r²SCAN run on ZrTi7Au2Ag2 (space group No. 107), under biaxial strain of +2.25% in the (001) plane, other dimensions fixed finished: average DOS within approximately ±0.4 eV of the Fermi level = 0.708 states/eV per atom, E_strained − E_unstrained = 12.82 meV/atom, ⟨σ_∥⟩ (tension positive) = 5.448 GPa
HSE06 run on TaNbW2Co8 (space group No. 156) finished: average DOS within approximately ±0.4 eV of the Fermi level = 0.692 states/eV per atom
SG4 run on La8Al2Sb2SeS3 (space group No. 12) finished: average DOS within approximately ±0.4 eV of the Fermi level = 0.598 states/eV per atom
r²SCAN+rVV10 run on NbW3S7Se (space group P3m1), at 1 GPa finished: average DOS within approximately ±0.4 eV of the Fermi level = 0.200 states/eV per atom
HSE06 run on Cr2Pd3Pt3 (space group No. 69), ferromagnetic finished: average DOS within approximately ±0.4 eV of the Fermi level = 0.658 states/eV per atom, spin polarisation of the electronic states near the Fermi level = 34.37 %, largest local magnetic moment (spin contribution) = 3.480 μB
r²SCAN+rVV10 run on RuPtAl2 (space group No. 42) finished: average DOS within approximately ±0.4 eV of the Fermi level = 0.223 states/eV per atom
r²SCAN run on CuGeSiP3 (space group No. 1), Cm configuration, 71% heteroatomic pairs finished: average DOS within approximately ±0.4 eV of the Fermi level = 0.081 states/eV per atom
PBEsol run on Au5NiAs (space group No. 123) finished: average DOS within approximately ±0.4 eV of the Fermi level = 0.679 states/eV per atom, highest Gamma-point phonon wavenumber of the calculated cell = 181.2 cm^-1
r²SCAN run on Sn3V3C4Ge2 (space group No. 25) finished: average DOS within approximately ±0.4 eV of the Fermi level = 0.619 states/eV per atom
AM05 run on CoRh3Cu4Al8 (space group No. 44) finished: average DOS within approximately ±0.4 eV of the Fermi level = 0.132 states/eV per atom
PBEsol run on TiWPd2Si2 (space group P21/m) finished: average DOS within approximately ±0.4 eV of the Fermi level = 0.582 states/eV per atom
PBEsol run on Sc7Ge2Te2 (space group No. 44), +0.75% strain applied along the [001] axis finished: average DOS within approximately ±0.4 eV of the Fermi level = 1.016 states/eV per atom, E_strained − E_unstrained = 0.198 meV/atom, σ_uniaxial (tensile > 0) = 0.651 GPa
rSCAN run on W3MoGe2Si6 (space group No. 6), +3% axial strain along [010] at fixed cross-section finished: average DOS within approximately ±0.4 eV of the Fermi level = 0.133 states/eV per atom
HSE06 run on SrCa2Cr3Ni3P6 (space group No. 22) finished: average DOS within approximately ±0.4 eV of the Fermi level = 0.359 states/eV per atom
HSE06 run on Ni5PdIn9 (space group P31m) finished: average DOS within approximately ±0.4 eV of the Fermi level = 0.258 states/eV per atom
optB88-vdW run on In8As3Sb5 (space group No. 21), constrained to the In8P3Sb5 lattice finished: average DOS within approximately ±0.4 eV of the Fermi level = 0.406 states/eV per atom
optB88-vdW run on Hf5MoC6 (space group No. 12) finished: average DOS within approximately ±0.4 eV of the Fermi level = 0.295 states/eV per atom
HSE06 run on HfZr2Pt4Ge4 (space group No. 71), under 6 GPa pressure (remark: doubtful: the average over energy may be far from the value at the Fermi level itself, and can even change the other way) finished: average DOS within approximately ±0.4 eV of the Fermi level = 0.211 states/eV per atom
r²SCAN+rVV10 run on Nb3NiO8 (space group No. 8) finished: average DOS within approximately ±0.4 eV of the Fermi level = 0.192 states/eV per atom, spin polarisation of the electronic states near the Fermi level = -5.65 %, largest local magnetic moment (spin contribution) = 1.664 μB
r²SCAN+SOC run on LuScNb2Si2 (space group No. 99) finished: average DOS within approximately ±0.4 eV of the Fermi level = 0.724 states/eV per atom
optB88-vdW run on W4Te7S (space group Pm), -1.5% biaxial strain in the (001) plane finished: average DOS within approximately ±0.4 eV of the Fermi level = 0.256 states/eV per atom
r²SCAN run on V6Ru7 (space group R-3m), -0.75% uniaxial strain along [0001] finished: average DOS within approximately ±0.4 eV of the Fermi level = 1.074 states/eV per atom, E_strained − E_unstrained = 0.808 meV/atom, σ_uniaxial (tensile > 0) = -2.056 GPa
r²SCAN run on HfTa2VO8 (space group C222), at 3 GPa finished: average DOS within approximately ±0.4 eV of the Fermi level = 0.292 states/eV per atom, spin polarisation of the electronic states near the Fermi level = 83.05 %, largest local magnetic moment (spin contribution) = 2.381 μB
PBEsol+SOC run on TiVPb2S8 (space group No. 164) finished: average DOS within approximately ±0.4 eV of the Fermi level = 0.401 states/eV per atom, largest local magnetic moment (spin contribution) = 1.249 μB, maximum magnitude of the site-projected orbital moment = 0.025 μB
PBEsol run on Hf2CuCo3 (space group No. 194) finished: average DOS within approximately ±0.4 eV of the Fermi level = 1.186 states/eV per atom, spin polarisation of the electronic states near the Fermi level = -16.45 %, largest local magnetic moment (spin contribution) = 0.241 μB
rev-vdW-DF2 run on U2RhTl8 (space group No. 123) finished: average DOS within approximately ±0.4 eV of the Fermi level = 1.262 states/eV per atom, spin polarisation of the electronic states near the Fermi level = 50.69 %, largest local magnetic moment (spin contribution) = 2.104 μB
SCAN+rVV10 run on VZr2Pt2S10 (space group No. 164) finished: average DOS within approximately ±0.4 eV of the Fermi level = 0.209 states/eV per atom, spin polarisation of the electronic states near the Fermi level = 65.80 %, largest local magnetic moment (spin contribution) = 1.347 μB
PBEsol run on AcRuCoO6 (space group No. 149) finished: average DOS within approximately ±0.4 eV of the Fermi level = 0.528 states/eV per atom, spin polarisation of the electronic states near the Fermi level = 26.70 %, largest local magnetic moment (spin contribution) = 1.245 μB
PBEsol run on EuHg (space group No. 221), CsCl-type before relaxation finished: average DOS within approximately ±0.4 eV of the Fermi level = 3.042 states/eV per atom, spin polarisation of the electronic states near the Fermi level = 80.99 %, largest local magnetic moment (spin contribution) = 6.841 μB
TM run on Pd2PTe3 (space group No. 164) finished: average DOS within approximately ±0.4 eV of the Fermi level = 0.409 states/eV per atom
PBEsol run on TiRu6Si5 (space group Cmmm), +1% uniaxial strain along [010] finished: average DOS within approximately ±0.4 eV of the Fermi level = 0.203 states/eV per atom, E_strained − E_unstrained = 1.149 meV/atom, σ_uniaxial (tensile > 0) = 2.893 GPa
PBEsol run on Zn2Ni12CuAg (space group No. 65), -0.75% equibiaxial strain in (001) finished: average DOS within approximately ±0.4 eV of the Fermi level = 1.332 states/eV per atom, spin polarisation of the electronic states near the Fermi level = -42.32 %, largest local magnetic moment (spin contribution) = 0.472 μB, E_strained − E_unstrained = 1.255 meV/atom, ⟨σ_∥⟩ (tension positive) = -2.494 GPa